Task: estimate the PBE+D3 result for a nanosheet of Al5Ga3Te4Se4.
Answer: calculated minimum vertical band gap 1.268 eV